| Crystal | Case | Functional | Remark | Result |
|---|---|---|---|---|
| non-crystalline InGaZnO4 | Zn atom (bonded to 4 O; 3.30 Å from the defect) at an O vacancy (charge 0; the missing O was bonded to 1 In, 1 Ga and 2 Zn; nearest metals Ga at 1.5 Å, Zn at 1.7 Å, In at 2.3 Å, Zn at 2.6 Å and Zn at 3.3 Å) | HSE06 on r2SCAN geometries | such values missed their lab check; a learned potential made the glass | quadrupole coupling C_Q of ⁶⁷Zn 17.8 MHz |
| a-In–Ga–Zn–O with cation ratio In:Ga:Zn = 2:3:1 | Zn atom (bonded to 4 O; 3.48 Å from the defect) at an O vacancy (charge +2; the missing O was bonded to 1 In and 2 Ga; nearest metals Ga at 2.2 Å, In at 2.3 Å, Ga at 2.4 Å, Ga at 3.4 Å and Zn at 3.5 Å) | r2SCAN meta-GGA | such values missed their lab check; a learned potential made the glass | quadrupole coupling C_Q of ⁶⁷Zn 29.0 MHz; field-gradient asymmetry η 0.49 |
| a-In–Ga–Zn–O with cation ratio In:Ga:Zn = 1:1:4 | Zn atom (bonded to 3 O; to 4 O without the defect; 1.70 Å from the defect) at an O vacancy (charge 0; the missing O was bonded to 1 Ga and 2 Zn; nearest metals Ga at 1.5 Å, Zn at 1.7 Å, Zn at 1.7 Å, Zn at 3.4 Å and Zn at 3.4 Å) | r2SCAN meta-GGA | such values missed their lab check; a learned potential made the glass | quadrupole coupling C_Q of ⁶⁷Zn -20.0 MHz; field-gradient asymmetry η 0.35 |
| amorphous Ga-Zn-O with Ga:Zn = 1:5 | Zn atom (bonded to 4 O; 3.73 Å from the defect) at an O vacancy holding one H (charge +1; as H on metal; the missing O was bonded to 4 Zn; nearest metals Zn at 1.7 Å, Zn at 2.1 Å, Zn at 2.8 Å, Zn at 3.2 Å and Zn at 3.6 Å) | r2SCAN meta-GGA | such values missed their lab check; a learned potential made the glass; includes a lasting rearrangement of the glass | quadrupole coupling C_Q of ⁶⁷Zn 21.2 MHz; field-gradient asymmetry η 0.61 |
| a-In–Ga–Zn–O with cation ratio In:Ga:Zn = 1:3:6 | Zn atom (bonded to 4 O; 3.84 Å from the defect) (the lower in coupling of 2 such) at an O vacancy holding one H (charge -1; as H on metal; the missing O was bonded to 2 Ga and 1 Zn; nearest metals Ga at 1.8 Å, Zn at 2.0 Å, Ga at 2.4 Å, Zn at 2.5 Å and Zn at 3.1 Å) | HSE06 on r2SCAN geometries | such values missed their lab check; a learned potential made the glass; it may ionize in a larger cell; metals trap two of the electrons, and in HSE06 such forms are almost never as stable as charge +1 | quadrupole coupling C_Q of ⁶⁷Zn -18.0 MHz |
| amorphous Ga-Zn-O with Ga:Zn = 1:2 | Zn atom (neighbours O at 1.91, 1.91 and 2.02 Å; H at 1.71 Å; nearest metal Zn at 2.83 Å; 1.71 Å from the defect) at interstitial H (charge -1; as H on metal; nearest metals Zn at 1.7 Å, Zn at 1.7 Å, Zn at 2.8 Å, Ga at 2.8 Å and Zn at 3.1 Å) | LAK on r2SCAN geometries | such values missed their lab check; a learned potential made the glass; usually not the lowest form at this charge | quadrupole coupling C_Q of ⁶⁷Zn -21.5 MHz; field-gradient asymmetry η 0.46 |
| a-In–Ga–Zn–O with cation ratio In:Ga:Zn = 1:1:2 | Zn atom (neighbours O at 2.02, 2.04, 2.04 and 2.13 Å; H at 1.67 Å; nearest metal Zn at 2.82 Å; 1.66 Å from the defect) at interstitial H (charge -1; as H on metal; nearest metals Zn at 1.7 Å, In at 1.9 Å, Zn at 2.3 Å, Zn at 2.9 Å and Ga at 3.1 Å) | LAK on r2SCAN geometries | such values missed their lab check; a learned potential made the glass; usually not the lowest form at this charge; includes a lasting rearrangement of the glass | quadrupole coupling C_Q of ⁶⁷Zn 27.8 MHz; field-gradient asymmetry η 0.14 |
| amorphous In-Ga-Zn oxide (In:Ga:Zn = 5:1:6) | Zn atom (bonded to 4 O; 3.84 Å from the defect) at an O vacancy holding one H (charge -1; as H on metal; the missing O was bonded to 2 In and 2 Zn; nearest metals Zn at 2.0 Å, Zn at 2.1 Å, In at 2.1 Å, In at 2.3 Å and In at 3.7 Å) | HSE06 on r2SCAN geometries | such values missed their lab check; a learned potential made the glass; metals trap two of the electrons, and in HSE06 such forms are almost never as stable as charge +1; includes a lasting rearrangement of the glass | quadrupole coupling C_Q of ⁶⁷Zn -21.8 MHz |
| amorphous In-Zn oxide (In:Zn = 1:1) | Zn atom (bonded to 5 O; 3.56 Å from the defect) at an O vacancy holding one H (charge +1; as H on metal; the missing O was bonded to 3 In and 1 Zn; nearest metals In at 2.0 Å, In at 2.3 Å, In at 2.5 Å, Zn at 2.6 Å and Zn at 2.6 Å) | HSE06 on r2SCAN geometries | such values missed their lab check; a learned potential made the glass; the sign means little, as η is near 1 | quadrupole coupling C_Q of ⁶⁷Zn -11.0 MHz |
| amorphous In-Zn-O with In:Zn = 1:5 | Zn atom (bonded to 4 O at 1.92 to 2.01 Å), defect-free, quenched sample 1 | r2SCAN with semicore states | such values missed their lab check; a learned potential made the glass | quadrupole coupling C_Q of ⁶⁷Zn 32.4 MHz |
| amorphous In-Ga-Zn oxide (In:Ga:Zn = 2:1:2) | Zn atom (bonded to 5 O at 1.94 to 2.24 Å), defect-free, quenched sample 3 | r2SCAN meta-GGA | such values missed their lab check; a learned potential made the glass | quadrupole coupling C_Q of ⁶⁷Zn -11.7 MHz; field-gradient asymmetry η 0.89 |
| amorphous In-Ga-Zn oxide (In:Ga:Zn = 3:1:2) | Zn atom (bonded to 4 O; to 5 O without the defect; 2.52 Å from the defect) at interstitial H (charge +1; as a hydroxyl; nearest metals In at 2.5 Å, Zn at 2.5 Å, Zn at 2.5 Å, Ga at 2.7 Å and Ga at 3.0 Å) | r2SCAN meta-GGA | such values missed their lab check; a learned potential made the glass | quadrupole coupling C_Q of ⁶⁷Zn 15.2 MHz; field-gradient asymmetry η 0.32 |
| a-In–Ga–Zn–O with cation ratio In:Ga:Zn = 5:1:3 | Zn atom (with a share of the trapped electrons; neighbours O at 1.93, 2.13 and 2.35 Å; nearest metal In at 2.79 Å; 1.62 Å from the defect) at an O vacancy (charge 0; the missing O was bonded to 3 In and 1 Zn; nearest metals Zn at 1.6 Å, In at 2.0 Å, In at 2.2 Å, In at 2.4 Å and In at 3.6 Å) | HSE06 on r2SCAN geometries | such values missed their lab check; a learned potential made the glass; it may ionize in a larger cell; the sign means little, as η is near 1 | quadrupole coupling C_Q of ⁶⁷Zn -28.6 MHz; field-gradient asymmetry η 0.91 |
| a-In–Ga–Zn–O with cation ratio In:Ga:Zn = 2:2:1 | Zn atom (bonded to 4 O at 1.92 to 2.12 Å), defect-free, quenched sample 3 | LAK on r2SCAN geometries | such values missed their lab check; a learned potential made the glass; the sign means little, as η is near 1 | quadrupole coupling C_Q of ⁶⁷Zn 24.0 MHz |
| a-In–Ga–Zn–O with cation ratio In:Ga:Zn = 2:1:1 | Zn atom (bonded to 4 O; 2.63 Å from the defect) at interstitial H (charge -1; as a hydroxyl; nearest metals Ga at 2.3 Å, Ga at 2.4 Å, Zn at 2.6 Å, Zn at 2.6 Å and Zn at 2.6 Å) | HSE06 on r2SCAN geometries | such values missed their lab check; a learned potential made the glass; it may ionize in a larger cell; metals trap two of the electrons, and in HSE06 such forms are almost never as stable as charge +1 | quadrupole coupling C_Q of ⁶⁷Zn -21.6 MHz |
| amorphous In-Zn-O with In:Zn = 1:3 | Zn atom (bonded to 4 O at 1.94 to 1.99 Å), defect-free, quenched sample 3 | LAK on r2SCAN geometries | such values missed their lab check; a learned potential made the glass; the sign means little, as η is near 1 | quadrupole coupling C_Q of ⁶⁷Zn 14.3 MHz |
| a-In–Ga–Zn–O with cation ratio In:Ga:Zn = 3:1:1 | Zn atom (bonded to 4 O at 1.95 to 2.15 Å), defect-free, quenched sample 4 | HSE06 on r2SCAN geometries | such values missed their lab check; a learned potential made the glass | quadrupole coupling C_Q of ⁶⁷Zn 27.3 MHz |
| a-In–Ga–Zn–O with cation ratio In:Ga:Zn = 4:2:3 | Zn atom (bonded to 4 O at 1.91 to 2.17 Å), defect-free, quenched sample 1 | LAK on r2SCAN geometries | such values missed their lab check; a learned potential made the glass | quadrupole coupling C_Q of ⁶⁷Zn -21.0 MHz |
| amorphous Ga-Zn-O with Ga:Zn = 2:1 | Zn atom (bonded to 4 O; 2.76 Å from the defect) at interstitial H (charge -1; as H on metal; nearest metals Zn at 1.6 Å, Zn at 1.7 Å, Zn at 2.4 Å, Zn at 2.8 Å and Ga at 3.5 Å) | LAK on r2SCAN geometries | such values missed their lab check; a learned potential made the glass; usually not the lowest form at this charge; includes a lasting rearrangement of the glass | quadrupole coupling C_Q of ⁶⁷Zn -30.9 MHz |
| a-In–Ga–Zn–O with cation ratio In:Ga:Zn = 2:1:3 | Zn atom (neighbours O at 1.91, 1.95 and 2.09 Å; H at 1.67 Å; nearest metal Zn at 2.91 Å; 1.67 Å from the defect) at interstitial H (charge -1; as H on metal; nearest metals Zn at 1.7 Å, In at 2.0 Å, Zn at 3.0 Å, In at 3.0 Å and Zn at 3.5 Å) | r2SCAN meta-GGA | such values missed their lab check; a learned potential made the glass; usually not the lowest form at this charge | quadrupole coupling C_Q of ⁶⁷Zn -19.6 MHz; field-gradient asymmetry η 0.43 |
| amorphous Ga-Zn-O with Ga:Zn = 1:1 | Zn atom (bonded to 4 O; 3.88 Å from the defect) at interstitial H (charge +1; as a hydroxyl; nearest metals Ga at 2.4 Å, Ga at 2.4 Å, Ga at 2.9 Å, Ga at 3.1 Å and Ga at 3.7 Å) | r2SCAN meta-GGA | such values missed their lab check; a learned potential made the glass | quadrupole coupling C_Q of ⁶⁷Zn -29.9 MHz; field-gradient asymmetry η 0.83 |